First-principles data

Compound  Symmetry  Case  Method  Remark  Result  measured
zirconium disulphide  P-3m1  biaxially strained by -1.5% in the (0001) plane, cell otherwise fixed  PBE+D3(BJ)  -  hole effective mass (harmonic mean over directions) 0.568 m_0; E(ε) − E(0) 5.386 meV atom⁻¹; mean in-plane stress (negative in compression) -2.615 GPa  -
Al2 Bi1 Lu1 O6  R3  +2.4% biaxial strain parallel to (0001)  PBE  -  hole effective mass (harmonic mean over directions) 1.630 m_0; E(ε) − E(0) 15.26 meV atom⁻¹; mean in-plane stress (negative in compression) 9.387 GPa  -
C4 Ge1 Si3  Cm  -  GFN1-xTB (tight binding)  -  hole effective mass (harmonic mean over directions) 1.008 m_0  -
Mo3 Te8 W1  Pmm2  biaxially strained by +1.6% in the (010) plane, cell otherwise fixed  LDA  -  hole effective mass (harmonic mean over directions) 1.268 m_0  -
CrFeO3  R3c  -  PBE  doubtful  hole effective mass (harmonic mean over directions) 2.383 m_0  -
Mg1 O6 Sn5  Pm  -  LDA  -  hole effective mass (harmonic mean over directions) 0.855 m_0  -
Ga2AlN3  P3m1  +3% uniaxial strain along [11-20], other dimensions held  r2SCAN+D3(BJ)  -  hole effective mass (harmonic mean over directions) 0.489 m_0; E(ε) − E(0) 11.69 meV atom⁻¹; longitudinal stress in uniaxial tension (+) or compression (−) 11.38 GPa  -
α-gallia  R-3c  -0.75% [1-100] uniaxial strain  PBEsol  doubtful  hole effective mass (harmonic mean over directions) 1.329 m_0  -
Hf1 O6 Sr2 Ti1  P4/mcc  -  rSCAN  doubtful  hole effective mass (harmonic mean over directions) 2.086 m_0  -
Gd1 O3 Sc1  P3m1  -  PBEsol  -  hole effective mass (harmonic mean over directions) 0.975 m_0; largest atomic spin magnetic moment 6.766 μB  -
Cd1 Mg1 S1 Se1  Pmm2  -  PBEsol  -  hole effective mass (harmonic mean over directions) 0.391 m_0  -
Al1 In1 O6 Sc2  R3  +1% biaxial strain parallel to (0001)  PBEsol  -  hole effective mass (harmonic mean over directions) 1.138 m_0; mean in-plane stress (negative in compression) 3.745 GPa  -
Zn2SnGeO6  R3  +2.25% biaxial strain in the (0001) plane  PBE  doubtful  hole effective mass (harmonic mean over directions) 2.710 m_0  -
O4 Ti1 Zr1  Pmmn  -  PBE  doubtful  hole effective mass (harmonic mean over directions) 1.187 m_0  -
CaCH2O3Cl  C2/m  +1% biaxial strain parallel to (001)  PBEsol  doubtful  hole effective mass (harmonic mean over directions) 2.977 m_0  -
Al2 Ga1 In1 O6  R3  under 7.5 GPa pressure  PBEsol  -  hole effective mass (harmonic mean over directions) 1.770 m_0  -
cubic PbTiO3  Pm-3m  -  PW91  -  hole effective mass (harmonic mean over directions) 0.450 m_0  -
Sr3CdF8  Pm-3m  -  PBE  -  hole effective mass (harmonic mean over directions) 3.750 m_0; Voigt–Reuss–Hill shear modulus 26.27 GPa; Hill Young's modulus E_H 70.12 GPa; C11 124.7 GPa; C12 43.52 GPa  -
Hf1 O6 Pb2 Zr1  P4/mmm  -  mBJ  doubtful  hole effective mass (harmonic mean over directions) 1.905 m_0  -
Cs1 Pt2 Se3  R-3m  +1% biaxial strain parallel to (0001)  PBE  -  hole effective mass (harmonic mean over directions) 0.980 m_0  -
Ge1 N4 Si2  P2_1/m  +2% [010] uniaxial strain  PBE+D3(BJ)  -  hole effective mass (harmonic mean over directions) 1.095 m_0  -
Li8HfO6  R-3  -  PBE  -  hole effective mass (harmonic mean over directions) 1.255 m_0  -
zinc monoselenide  R3m  +0.5% biaxial strain parallel to (0001)  PBE+D4  -  hole effective mass (harmonic mean over directions) 0.242 m_0  unstrained ZnSe (F-43m): hole mass 0.6 m_e (density-of-states)
Al1 Bi1 Fe2 O6  R3  -4.5% biaxial strain parallel to (0001)  PBE  doubtful  hole effective mass (harmonic mean over directions) 2.687 m_0  -